crystal & space group & system & functional & remark & ¹¹⁵In isotropic hyperfine constant [MHz] & axial hyperfine parameter b for indium-115 (with A∥ = a + 2b) [MHz] \\
\hline
cubic In2O3 & - & N on the O site (N_O), charge +3, spin 1, about C1 symmetry, nucleus: In with 5 O at 2.09 to 2.19 Å, 3.43 Å from the atom with the most spin & DD-PBE0 on HSE06 geometries & the isotropic part lacks core polarization & -6.86 & 2.15 \\
InGaZnO4 & P2/m, no. 10 & Si–vacancy defect pair (Si_Ga–Vac_In), Ga and Zn ordered in rows, charge -1, spin 1/2, on the In site with 6 O at a mean 2.19 Å, about C1 symmetry, nucleus: In with 6 O at 2.13 to 2.23 Å, 5.1 Å from the atom with the most spin & PBEsol on HSE06 geometries & the isotropic part lacks core polarization & -9.01 & 0.29 \\